Simulation summary

Compound; Symmetry; Functional; Remark; Result
ScIn3S6; R3; a photovoltaic cell's simulation (drift-diffusion, with HSE06's gap and AMSET on r2SCAN's bands); -; cell efficiency under the laser at 638 nm 0.00 %
rhombohedral Ta2Al4C5; R-3m; r2SCAN+DMFT at 600 K with a fixed double counting, paramagnetic; -; "paramagnet's gap by DMFT 0.0 eV; mass enhancement by DMFT 1.03; electronic heat capacity coefficient γ by DMFT, per formula unit 3.7 mJ/(mol K²); largest instantaneous local moment along one axis by DMFT 1.60 μB; paramagnet's largest lasting local moment along one axis by DMFT 0.03 μB"
CuZn2GaTe4; I-42m; DFT-r2SCAN; -; theoretical least direct gap 1.13 eV
orthorhombic AuGa; Pnma; DFT (LDA); -; "density 13.12 g/cm³; energy above competing phases -31 meV/atom; states at Fermi level 0.25 per eV per atom"
rhombohedral Hf3Co8Ga; R3m; DFT-r2SCAN; the magnetic order is undecided; net magnetic moment 0.77 μB per atom
MgNb2B6; P6/mmm; DFT-r2SCAN; -; net magnetic moment 0.00 μB per atom
orthorhombic CdSiAsP; I2_12_12_1; DFT-HSE06; -; theoretical band gap 1.86 eV
trigonal Mn3Nb6O11; P-3m1; DFT-HSE06; -; theoretical band gap 1.30 eV